Ni2CuZn (space group P4/mmm) by r2SCAN meta-GGA -> interband ε2 (3 eV) 9.5, interband ε2 (5 eV) 11
MgCdTeSe (space group I2$_1$2$_1$2$_1$) by r2SCAN+rVV10 -> nearest neighbours (Mg–Se) 2.58 Å, nearest neighbours (Cd–Se) 2.69 Å, nearest neighbours (Mg–Te) 2.76 Å
Zr$_4$PdAg (space group P4/mmm) by r2SCAN meta-GGA -> plasma frequency 3.80 eV, rms Fermi velocity 5.08 ×10⁵ m/s, resistivity times mean free path 18.7 ×10⁻¹⁶ Ω m², lowest plasma frequency 3.17 eV, highest plasma frequency 4.07 eV, resistivity times mean free path along best axis 15.6 ×10⁻¹⁶ Ω m²
C14H18N4O4S2 (space group P-1) by r2SCAN+rVV10 -> bulk over shear modulus 2.52, longitudinal sound speed 3.74 km/s, transverse sound speed 1.90 km/s, mean sound speed 2.13 km/s, Debye temperature 295 K, minimum lattice thermal conductivity 0.90 W/(m K)
YNi$_2$Ge (space group Pnma) by r2SCAN meta-GGA -> resistivity times mean free path along worst axis 49.8 ×10⁻¹⁶ Ω m²
La$_2$SeS (space group R$\bar{3}$m) by r2SCAN+rVV10 -> unscreened plasma energy of free electrons 3.89 eV, least unscreened plasma energy over polarisations 2.83 eV, lowest plasmon 11.61 eV, plasmonic quality −ε1/ε2 at 633 nm 1.2, sunlight absorbed by an opaque piece 41 %, daylight through a 10 nm film 76 %
β-Ti$_3$Au by r2SCAN meta-GGA -> elastic constant (C11) 265 GPa, elastic constant (C12) 88.3 GPa, elastic constant (C44) 69.8 GPa
SrMnGe2O6 (space group C2/c) by r2SCAN+U -> largest spin moment within a sphere 4.25 μB
LiLaCd$_2$O$_4$ (space group Cmcm) by r2SCAN shifted to the HSE06 gap -> refractive index at long wavelengths 2.09, electronic permittivity 4.37, refractive index at 589 nm 2.15, birefringence at long wavelengths 0.061, birefringence at 589 nm 0.069, Abbe number 23
Na$_2$Zn(SO$_4$)$_2$·4H$_2$O (space group P2$_1$/c) by r2SCAN meta-GGA -> quadrupole coupling size (Zn) 7.78 MHz, highest NQR line (Zn) 2.28 MHz, field gradient Vzz (S) -1.03 ×10²¹ V/m², field gradient's asymmetry (S) 0.43, quadrupole coupling size (S) 1.73 MHz, highest NQR line (S) 0.889 MHz
C16H32CoN6O14 (space group P-1) by r2SCAN+rVV10 shifted to the HSE06 gap -> refractive index at 589 nm (at 24° from a) 1.49, refractive index at 589 nm (at 38° from c) 1.72, refractive index at 589 nm (at 53° from c) 1.74
VNiPt (space group Pmmn) by r2SCAN meta-GGA -> permittivity at 633 nm (ε1) 7.9, permittivity at 633 nm (ε2) 36
Ni$_5$Pd (space group Cmmm) by r2SCAN meta-GGA -> bulk modulus 209 GPa
MgAl$_6$O$_{10}$ (space group Cm) by r2SCAN meta-GGA -> computed band gap 4.50 eV
Cs$_2$GeW$_3$O$_{12}$ (space group C2) by r2SCAN shifted to the HSE06 gap -> onset of direct absorption at 1 per μm 4.36 eV, computed onset above band gap 0.21 eV, onset of direct absorption at 10 per μm 4.89 eV, direct absorption at 589 nm 0.00 per μm, efficiency of an ideal solar cell 0.5 μm thick by direct absorption 0.0 %
strontium disulfide (space group C2/c) by r2SCAN+rVV10 -> elastic constant (C46) 6.2 GPa